Simulation summary

A boron–calcium defect pair (BGa–CaGa) in wurtzite gallium nitride (charge 0, spin 1/2, about Cs symmetry, nucleus: Ga with 4 N at 1.95 Å, 3.46 Å from the atom with the most spin) was studied in PBEsol on HSE06 geometries, where its ⁶⁹Ga nuclear quadrupole coupling eQV_zz/h equals 1.55 MHz and its spin density integrated over the atom's Voronoi cell equals -0.002 electrons.